Simulation summary

Compound, Space group, Case, Functional, Remark, Formation energy [eV]
Zr5C3Sn2, No. 2, "neutral missing Zr atom (v(Zr)) (site 3 of 3), pure-element reservoirs, 30-atom supercell", MS-PBEl, doubtful: it includes the strain energy of another functional's geometry, 5.07
Fe6CoPtNi4, No. 8, "neutral Ni-on-Fe antisite defect (Ni(Fe)) (site 2 of 6), pure-element reservoirs, 36-atom supercell", HSE06, doubtful: it includes the strain energy of another functional's geometry, -0.37
Sr3Pt4Zn4, Immm, "neutral Zn-on-Pt antisite (3-fold site), 33-atom cell, from the pure elements", PET-MAD-S 1.6 (machine-learned potential), -, 1.08
BaLa2Pt, R-3m, "neutral La vacancy, 28-atom cell, from the pure elements", HSE06, doubtful: it includes the strain energy of another functional's geometry, 1.83
Sc4PtAu3, No. 47, "neutral missing Sc atom (v(Sc)) (next to 4 Au and 4 Pt), pure-element reservoirs, 32-atom supercell", SevenNet-0 (machine-learned potential), -, 0.93
CaCu4In8, No. 12, "neutral Cu-on-In antisite defect (Cu(In)) (10-fold site), pure-element reservoirs, 26-atom supercell", HSE06, doubtful: it includes the strain energy of another functional's geometry, -0.57
NaAu3HfTe4, No. 215, "neutral missing Au atom (v(Au)), pure-element reservoirs, 36-atom supercell", HSE06, doubtful: it includes the strain energy of another functional's geometry, 0.94
In4Al4P3As5, No. 8, "neutral P-on-As antisite defect (P(As)) (site 2 of 5), pure-element reservoirs, 32-atom supercell", r2SCAN+D3(BJ), doubtful: it includes the strain energy of another functional's geometry, -0.07